{"compound": "hexagonal titanium disilicide", "space_group": "#180", "system": "cleavage along the (01-12) plane, in the C40 form", "method": "r²SCAN", "remark": "this method missed its lab check; r2SCAN probably overstates the clean faces' magnetism; leaves out plastic flow and lattice trapping", "Griffith mode-I fracture toughness (lowest over the crack front's directions) [MPa m^0.5]": 1.09, "Griffith mode-I fracture toughness (highest over the crack front's directions) [MPa m^0.5]": 1.13}
{"compound": "orthorhombic titanium monosilicide", "space_group": "#62", "system": "cleavage along the (011) plane, FeB type, b < c < a", "method": "r²SCAN", "remark": "this method missed its lab check; r2SCAN probably overstates the clean faces' magnetism; leaves out plastic flow and lattice trapping", "Griffith mode-I fracture toughness (lowest over the crack front's directions) [MPa m^0.5]": 1.09, "Griffith mode-I fracture toughness (highest over the crack front's directions) [MPa m^0.5]": 1.10}
{"compound": "tetragonal niobium monophosphide", "space_group": "#109", "system": "cleavage along the (001) plane, in the NbAs structure", "method": "r²SCAN", "remark": "this method missed its lab check; r2SCAN probably overstates the clean faces' magnetism; the clean faces are a reconstruction, which may need heat to form; leaves out plastic flow and lattice trapping", "Griffith mode-I fracture toughness (lowest over the crack front's directions) [MPa m^0.5]": 0.93, "Griffith mode-I fracture toughness (highest over the crack front's directions) [MPa m^0.5]": 0.95}
{"compound": "hexagonal dipalladium silicide", "space_group": "#189", "system": "cleavage along the (10-10) plane, in the Fe2P structure", "method": "r²SCAN", "remark": "this method missed its lab check; may depend on the slab's thickness; the slab may have begun to change phase, so it may depend on the thickness; leaves out plastic flow and lattice trapping", "Griffith mode-I fracture toughness (lowest over the crack front's directions) [MPa m^0.5]": 0.63, "Griffith mode-I fracture toughness (highest over the crack front's directions) [MPa m^0.5]": 0.74}
{"compound": "cubic intermetallic CuBe", "space_group": "#221", "system": "cleavage along the (111) plane", "method": "r²SCAN", "remark": "this method missed its lab check; leaves out plastic flow and lattice trapping", "Griffith mode-I fracture toughness (lowest over the crack front's directions) [MPa m^0.5]": 1.03, "Griffith mode-I fracture toughness (highest over the crack front's directions) [MPa m^0.5]": 1.07}